The etch step (*O)3Si(OH) + HF(g) + NH3(g) → (*O)2SiF(OH) + *OH + NH3(g) (HF breaking the Si-O back bond, with NH3 as the proton's relay) on OH-terminated α-cristobalite SiO<sub>2</sub>(101) (4.9 single silanols/nm²) (lateral cell area of 1.63 nm²) was studied in ωB97M-V//r2SCAN+rVV10 with a CCSD(T) cluster correction (remark: r2SCAN+rVV10 missed its lab check on barriers; a barrierless path may exist; a higher saddle may lie on the way; the product is barely a minimum; the saddle covers only a later part of the step; the saddle covers only part of the step), where its barrier for the reverse step, starting from the adsorbed products equals 0.02 eV.
Within HSE06-D3(BJ)//r2SCAN+rVV10, the etch step HCl(g) → Cl (on 1 Si) + H (on 1 N) (HCl splitting its H-Cl bond, starting over Si and N) on adsorbate-free β-Si<sub>3</sub>N<sub>4</sub>(10-10) (periodic slab with a lateral area of 1.32 nm²) (remark: not checked against measurements; a barrierless path may exist) is found to have an energy barrier for the reverse reaction of 3.69 eV.